At the r2SCAN on HSE06 geometries level, C on O's site next to La on Hf's site in monoclinic HfO2 (P21/c) (charge -2, spin 1/2, on the O site with 4 Hf at a mean 2.20 Å, about C1 symmetry) shows a combined contribution of all carbon atoms to the net spin magnetisation of 0.70 electrons, a combined contribution of all hafnium atoms to the net spin magnetisation of 0.05 electrons, a combined contribution of all lanthanum atoms to the net spin magnetisation of 0.09 electrons and a combined contribution of all oxygen atoms to the net spin magnetisation of 0.16 electrons.
At the PBEsol at r2SCAN's lattice level, the P self-interstitial (P_i) in InP (charge +3, Td symmetry, local vibrational mode: the highest of 2 found about its light atoms, 3-fold degenerate, in a phonon gap) (remark: its lab check passed, but had no case like this; further local modes may be missing; may depend on the cell's size and k-points) shows a mode frequency (harmonic) of 268 cm^-1.
According to PBEsol (partly with r2SCAN force constants) + T-matrix, a Zn interstitial (Zn_i) in Si (charge state +1, 1 unpaired electron) (remark: not checked against measurements; leaves out scattering by the defect's spin or reorientation) has a lowest phonon resonance frequency (sharp or broad resonance) in the scattering phase shifts of 2.5 THz.
At the r2SCAN+rVV10 level, a surface Si atom (bonded to 2 O and C, and to O of the adsorbate; 0.1 Å below the adsorbate-free surface's top heavy atom) beside intact adsorbed OH on a-SiO2 (4.1 Si-CH3/nm²) (surface concentration Γ = 0.69 nm⁻²) (remark: one small patch, and a learned potential made the glass; at best metastable, as a reacted form is lower; a bond of the surface opens) shows a length of the Si–O bond of 1.64 Å, a length of the Si–C bond of 1.84 Å and a bond length between surface Si and adsorbate O of 1.63 Å.
At the optB88-vdW on rev-vdW-DF2 geometries level, an ordered monolayer of the alcohol C4H10O (R-OH → RO* + H*, R = butyl, H* on a surface anion) on bare La2O3(0001) in its hexagonal polymorph (areal density 4.99 nm⁻², 2-molecule supercell) (remark: not checked against measurements; includes a rearrangement of the surface) shows an energy of reaction per attached molecule starting from the unfunctionalised substrate and the gas (negative if downhill) of -1.59 eV.
According to BEEF-vdW on rev-vdW-DF2 geometries, an ordered monolayer of the phosphonic acid C11H23O3P (R-PO(OH)2 → RPO3H* + ½ H2, R = undec-10-enyl) on bare Pt(111) (4.28 molecules per nm², 2 per cell) (remark: this kind of calculation missed its lab check; such changes were mostly too negative) has a work-function modification Δϕ due to the coating of -1.70 eV.
At the TASK level, an O vacancy near the interface of SiO2 on the polar faces of 4H-SiC (0.7 Å into the amorphous SiO2 from interface 2, the C face, (000-1), of 4H-SiC against SiO2) (remark: one site in one model; a metastable level in HSE06; the defect moves or rebonds away from this site; the same calculation in HSE06 missed its lab check) shows an ε(-1/-2) − E_VBM, 4H-SiC of 2.63 eV.
At the HSE06 on r2SCAN+rVV10 geometries level, AlN (wurtzite), Mg content 16.7% and Hf content 16.7% of cation sites ((0001)-oriented film at +3% biaxial strain, single Al32Mg8Hf8N48 special quasirandom structure, lowest unconstrained polarization-switching path found for 48 formula units) shows a calculated bandgap (at the transition state) of 2.89 eV.
At the r2SCAN+rVV10 level, the reaction O-H* + TiBr4 → O-TiBr3* + HBr (first ligand exchange) on hydroxylated α-Al2O3(0001), with 15.3 bridging OH per nm² (1.37 nm² cell) shows a highest occupied level of the slab relative to the vacuum level before the reaction of -5.57 eV, a vacuum-aligned lowest empty level of the slab before the surface reaction of -0.60 eV, a position of the slab's highest filled level on the vacuum scale following the reaction and release of any volatile product of -6.88 eV and a lowest unoccupied energy level of the product slab with respect to vacuum, without any gaseous by-product of -4.40 eV.
According to PBEsol ΔSCF on r2SCAN+rVV10 geometries, a surface Ga atom (bonded to 3 N, and to Br of the adsorbate; 0.2 Å below the adsorbate-free surface's top heavy atom) beside intact adsorbed HBr on bare GaN(10-10) (coverage 1.01 per nm²) (remark: its lab check passed, but had no case like this; at best metastable, as a reacted form is lower) has a Ga 2p3/2 binding energy shift relative to the substrate peak of 0.54 eV.
According to DD-r2SCAN, a Sn–vacancy defect pair (SnGa–VZn) in monoclinic InGaZnO4 (P2/m) (no cation disorder, net spin moment per supercell 1 μB in charge state +2 and 0 μB in charge state +1) (remark: one charge is never the lowest (negative U); such values missed their lab check) has a photon energy of vertical emission on electron capture at charge +2, if radiative of 0.82 eV, a vertical defect-to-conduction-band transition energy, initial charge +1 of 3.93 eV, a photon energy of vertical emission on hole capture at charge +1, if radiative of 0.16 eV and a vertical photoionization energy for hole emission from charge state +2 of 3.26 eV.
At the HISS level, Cl_O in a-In2O3 (at an O site with original In–O bond lengths of 2.06, 2.13, 2.21 and 2.44 Å) (remark: a learned potential made the glass; not checked against measurements; one site in one model) shows a Fermi level, counted upwards from the conduction band minimum, at which the ion takes two electrons and parts into a neutral O vacancy and a distant ion (charge +1) of 0.57 eV.
At the harmonic transition-state theory on rev-vdW-DF2 level, the reaction Ir(hfac)(CO)2* + O* → Ir(CF3C(O)CC(CF3)O)(CO)2* + OH* on Ir(100) (hfac: hexafluoroacetylacetonate) (remark: this method missed its lab check on barriers) shows a 200 °C forward rate constant per site at unit coverages, log10(k/s⁻¹) of 2.9, a 300 °C forward rate constant per site at unit coverages, log10(k/s⁻¹) of 4.7, a 400 °C forward rate constant per site at unit coverages, log10(k/s⁻¹) of 6.0 and a base-10 logarithm of the per-site reverse rate constant in s⁻¹ at 300 °C and unit coverages of 1.0.
According to HSE06-D3//r2SCAN+rVV10, N2O on rutile-phase SnO2(110) bearing 4.7 singly coordinated OH and 4.7 bridging OH per nm² (adsorbed as the whole molecule, 0.78 per square nanometre) (remark: not checked against measurements; depends on the slab's thickness) has an adsorption energy E_ads (negative = exothermic) of -0.27 eV.
According to LAK on r2SCAN geometries, a Ga atom (bonded to 4 O; 2.91 Å from the defect) at an O vacancy holding one H (charge +1; as H on metal; the missing O was bonded to 3 In and 1 Zn; nearest metals In at 2.1 Å, In at 2.2 Å, Zn at 2.2 Å, In at 2.4 Å and Ga at 2.9 Å) in amorphous In-Ga-Zn-O (In:Ga:Zn = 3:1:1) (remark: such values missed their lab check; a learned potential made the glass) has a NQCC C_Q for Ga-71 of -13.3 MHz.
According to HSE06 on r2SCAN geometries, a Zn atom (bonded to 3 O; to 4 O without the defect; 3.24 Å from the defect) at an O vacancy (charge +2; the missing O was bonded to 2 Ga and 1 Zn; nearest metals Ga at 1.9 Å, Zn at 2.3 Å, Ga at 2.6 Å, Zn at 3.2 Å and Zn at 3.2 Å) in amorphous In-Ga-Zn-O (In:Ga:Zn = 1:2:1) (remark: such values missed their lab check; a learned potential made the glass) has a ⁶⁷Zn quadrupolar coupling constant C_Q of 53.0 MHz.
At the optB88-vdW//rev-vdW-DF2 level, the Rh(100) surface reaction Rh(cod)* → Rh(cyclo[CH2CH2CHCHCH2CHCHCH])* + H* (cod: 1,5-cyclooctadiene) (remark: this method puts whole depositions too far uphill) shows an energy change of the surface reaction, each species adsorbed on its own of 0.23 eV.
At the harmonic transition-state theory on optB88-vdW//rev-vdW-DF2 level, the reaction HfH(NH2)CpCl2* → HfHCpCl2* + NH2* on Hf/N-terminated HfN(100) (remark: the same calculation in rev-vdW-DF2 missed its lab check on barriers) shows a log10 k_fwd (s⁻¹) at 200 °C of 4.5, a log10 k_fwd (s⁻¹) at 300 °C of 5.9, a log10 k_fwd (s⁻¹) at 400 °C of 6.8 and a base-10 logarithm of the per-site reverse rate constant in s⁻¹ at 300 °C and unit coverages of 7.7.
At the HSE06 on r2SCAN geometries level, a Zn atom (bonded to 4 O; to 5 O without the defect; 2.42 Å from the defect) at an O vacancy (charge 0; the missing O was bonded to 4 Zn; nearest metals Zn at 1.7 Å, Zn at 1.7 Å, Zn at 1.8 Å, Zn at 2.4 Å and Zn at 3.2 Å) in amorphous In-Zn oxide (In:Zn = 1:5) (remark: such values missed their lab check; a learned potential made the glass) shows a ⁶⁷Zn quadrupolar coupling constant C_Q of 40.7 MHz.
According to PBEsol on r2SCAN+rVV10 geometries, a tetragonal PbTiO3(001) film (space group P4mm) between two short-circuited RuO2-terminated SrRuO3(001) electrodes (N = 17 cation planes, PbO-ended film, epitaxially strained cubic perovskite SrRuO3 electrodes, abrupt interfaces, one polar domain, 100% Ca on the outermost cation sites at the top interface) (remark: not checked against measurements) has an energy difference between the two polarisation directions (upward minus downward) of -0.09 J/m².
At the HSE06 ΔSCF on r2SCAN+rVV10 geometries level, a C atom (in C2H5; bonded to 2 H and C, and to Al of the surface) of the adsorbed product of the step ZnEt2 → ZnEt* + Et* on bare AlN(10-10) (coverage 1.08 per nm²) (remark: not checked against measurements; the product may have lower forms) shows a carbon 1s binding-energy shift relative to gas-phase Zn(C2H5)2 C bonded to 3 H and C of -2.03 eV.
According to r2SCAN on HSE06 geometries, Ge on Zr's site next to Ti on Zr's site in monoclinic ZrO2 (P21/c) (charge +1, spin 1/2, about C1 symmetry, nucleus: Ge with 5 O at 1.86 to 1.97 Å, part of the defect, 2.82 Å from the atom with the most spin) (remark: a lower, rearranged state exists; the isotropic part lacks core polarization) has a ⁷³Ge Fermi contact hyperfine interaction of 4.87 MHz and a ⁷³Ge anisotropic hf coupling A_aniso (A∥ = A_iso + 2A_aniso) of 0.17 MHz.
According to LAK on r2SCAN geometries, an In atom (bonded to 6 O; 3.84 Å from the defect) at an O vacancy holding two H (charge +2; as one H on metal and a hydroxyl; the missing O was bonded to 4 In; nearest metals In at 2.1 Å, In at 2.2 Å, In at 2.5 Å, In at 2.6 Å and Ga at 3.6 Å) in a-In-Ga-O (cation ratio In:Ga = 2:1) (remark: such values missed their lab check, which had only other elements; a learned potential made the glass) has a ¹¹⁵In quadrupolar coupling constant C_Q of -109 MHz.
At the DD-RSH-CAM level, a Pt interstitial (Pt_i) in monoclinic As2Se3 (remark: a lower state may be missing; spin-orbit coupling matters here, and is left out; less sure for a partly filled d or f shell; this method missed its lab check) shows a trap level Et − Ev (0/2+) of 0.89 eV, a trap depth Ec − Et (0/2+) of 1.27 eV, a trap level Et − Ev (2-/0) of 1.81 eV and a trap depth Ec − Et (2-/0) of 0.34 eV.